Simulation summary

compound	case	method	remark	result
Si(001)-(2×1) with SB steps having rebonded edges and H passivation away from the reaction site	reaction GaCl3(g) → GaCl2* + Cl* (dissociative adsorption) at two neighbouring rebonded atoms at a step's foot (bare Si and bare Si), 4.73 nm² supercell	r²SCAN+rVV10	-	ZPE(product) − ZPE(separated reactants) 0.03 eV
otherwise pristine Si(001)-2×1 surface except for one Ge atom located just underneath the site	reaction SiH2Cl* → SiH2* + Cl* (decomposition of an adsorbed fragment; the group's Cl moves to a surface Si atom that is three or more bonds from its site, and its Si atom bonds to a surface Si atom that is two bonds from its site) at the two atoms of one dimer (Si-SiH2Cl and Si-Cl), 2.36 nm² supercell	r²SCAN+rVV10	a state with two lone dangling bonds may have a lower, spin-polarized form	zero-point vibrational contribution to the energy of reaction 0.00 eV
β-Si3N4(0001) with 6.0 NH2 and 6.0 NH per nm²	reaction N-H* + N-Si(SiCl3)Cl2* → (N)2Si(SiCl3)Cl* + HCl (later ligand exchange; following N-H* + Si2Cl6 → N-Si(SiCl3)Cl2* + HCl; the grafted Si is bonded to one NH of the surface; SiCl3 = trichlorosilyl), 1.50 nm² cell	r²SCAN+rVV10	may be largely strain; other bonds change too	zero-point correction to ΔE<sub>rxn</sub>, to the separated products -0.14 eV
α-cristobalite SiO2(101) with 4.9 single silanols per nm²	reaction O-Hf(MeCp)2(OMe)* + H → O-Hf(MeCp)2* + MeOH (ligand's removal by a hydrogen atom; following O-H* + Hf(MeCp)2Me(OMe) → O-Hf(MeCp)2(OMe)* + CH4; the grafted Hf is bonded to one O of the surface), 1.63 nm² cell	r²SCAN+rVV10	-	ZPE contribution to the overall reaction energy, with reactants and products both at infinite separation 0.24 eV